Computed values

r2SCAN+U+rVV10 gives a TiV₂O₇(111) slab (C2/c) a surface energy γ of 0.91 J m-2.

r2SCAN meta-GGA predicts that a Bi₅Ti₂Ta₁₅Nb₂O₅₄(010) slab (P1) has a surface energy γ of 0.87 J m-2.

r2SCAN meta-GGA predicts that the (20-23) surface of YZrWOs3 (P63mc) has a surface energy γ of 2.55 J m-2.

r2SCAN meta-GGA predicts that a (001) slab of SiAs₂ (silicon diarsenide) (Pnma) has a surface energy γ of 0.05 J m-2.

r2SCAN+rVV10 gives the (010) surface of Hg3Te2Se (Imm2) (remark: perhaps lowered by a distortion) a surface energy γ of 0.24 J m-2.

r2SCAN meta-GGA predicts that a (022̄1) slab of BiBO₃ (bismuth orthoborate) (R3̄) has a surface energy γ of 0.24 J m-2.

r2SCAN+rVV10 gives an ordered WTe₀.₅Se₁.₅(101̄7) slab (R3m) (remark: may be polar) a surface energy γ of 0.65 J m-2.

r2SCAN+rVV10 predicts that the (111) surface of GdCuHg16Be2Se20 (P-4) (remark: perhaps lowered by a distortion) has a surface energy γ of 0.45 J m-2.